Computed values

Q: What does r2SCAN+rVV10 give for NaV5Te8 in Cm?
A: The formation energy is -0.59 eV per atom.

Q: What does r2SCAN give for ScZr9Al2 in #123?
A: The formation energy is -0.17 eV per atom.

Task: estimate the r2SCAN result for PtGe13Si17P in #1.
Answer: formation energy 0.00 eV per atom

Task: estimate the r2SCAN result for Rb3TaF7 in #8.
Answer: formation energy -3.18 eV per atom